MACE-MPA-0 (machine-learned potential) predicts that In₂GaAlAs₄ [Pmm2] has an E_f of -0.31 eV/atom.
PBE+rVV10L predicts that NbAg [Pm-3m] has an E_f of 0.53 eV/atom.